{"formula": "Si2CGe", "sg": "P-4m2, tetragonal", "case": "neutral carbon vacancy defect, under -1% of biaxial strain in the (001) plane (on the ordered crystal's own axes), 32-atom cell, from the pure elements", "xc": "DFT-PBE", "remark": "doubtful", "formation enthalpy [eV]": 0.38}
{"formula": "monoclinic HfO2", "sg": "P21/c, monoclinic", "case": "neutral hafnium vacancy defect, 24-atom cell, Hf-rich", "xc": "DFT-PBEsol", "formation enthalpy [eV]": 16.81}